Simulation summary

Within DFT (r2SCAN), rhombohedral RhCo2Sc4 (space group R-3m) is found to have a number of electrons in occupied 3d states per Sc atom of 1.9, a band center ε_3d − EF of occupied Sc states of -1.60 eV, a number of electrons in occupied 3d states per Co atom of 8.0, a band center ε_3d − EF of occupied Co states of -1.44 eV, a number of electrons in occupied 4d states per Rh atom of 8.4 and a band center ε_4d − EF of occupied Rh states of -2.74 eV.